Na2LiUCl6 [R3, rhombohedral] / r2SCAN+U / splitting between the top valence band and the next same-spin band 0.00 eV
Sr2Mn2SnO8 [C2/m] / r2SCAN+U / splitting between the top valence band and the next same-spin band 0.09 eV
CaAg2InCl8 [P2/m, monoclinic] / r2SCAN+rVV10 / splitting between the top valence band and the next same-spin band 0.09 eV
NiP2O6 [C2/c, monoclinic] / r2SCAN+U / splitting between the top valence band and the next same-spin band 0.03 eV
Ba3Er2Cu2PtO10 [C2/m, monoclinic] / DFT (r2SCAN) / splitting between the top valence band and the next same-spin band 0.09 eV
C10H11FeN4O3S [P-1, triclinic] / r2SCAN+rVV10 / splitting between the top valence band and the next same-spin band 0.01 eV
Fe2PoCl8 [C2/m, monoclinic] / r2SCAN+U+rVV10 / splitting between the top valence band and the next same-spin band 0.10 eV
Rb4Mn3Cl10 [I4/mmm, tetragonal] / r2SCAN+U+rVV10 / splitting between the top valence band and the next same-spin band 0.00 eV
RbTl3U2S6 [C2/m, monoclinic] / r2SCAN+rVV10 / splitting between the top valence band and the next same-spin band 0.24 eV
KMgUBr6 [P-31c, trigonal] / r2SCAN+U / splitting between the top valence band and the next same-spin band 0.00 eV / absolute VBM↑–VBM↓ separation 2.41 eV
scheelite-type ErCrO4 / r2SCAN+U / splitting between the top valence band and the next same-spin band 1.43 eV
BiMn(BO3)2 [P-1, triclinic] / r2SCAN+U / splitting between the top valence band and the next same-spin band 0.87 eV
K3Sm3NpS8 [R-3m, rhombohedral] / r2SCAN+rVV10 / splitting between the top valence band and the next same-spin band 0.03 eV
LiTlNbF6 [P-31c] / DFT (r2SCAN) / splitting between the top valence band and the next same-spin band 0.00 eV
BiCrPaO5 [C2/c, monoclinic] / r2SCAN+U / splitting between the top valence band and the next same-spin band 0.01 eV
Tl4Y3US8 [R-3m, rhombohedral] / r2SCAN+rVV10 / splitting between the top valence band and the next same-spin band 0.08 eV
MnV2O4 [P21/c] / r2SCAN+U / splitting between the top valence band and the next same-spin band 0.00 eV
AgCu2F8 [P21/c, monoclinic] / DFT (r2SCAN) / splitting between the top valence band and the next same-spin band 0.00 eV
Ra2NbMoO6 [Fm-3m] / r2SCAN+U / splitting between the top valence band and the next same-spin band 0.40 eV
Cs2WCl2F4 [C2/m, monoclinic] / r2SCAN+U+rVV10 / splitting between the top valence band and the next same-spin band 0.00 eV
Rb2OsI2Br4 [Fmmm, orthorhombic] / r2SCAN+rVV10 / splitting between the top valence band and the next same-spin band 0.40 eV
FrFeSe2 [C2/c, monoclinic] / r2SCAN+rVV10 / splitting between the top valence band and the next same-spin band 0.10 eV
Tl3Mg2CoF9 [P-3m1, trigonal] / r2SCAN+U / splitting between the top valence band and the next same-spin band 0.00 eV
Gd2MoO6 [I41/acd] / DFT (r2SCAN) / splitting between the top valence band and the next same-spin band 0.00 eV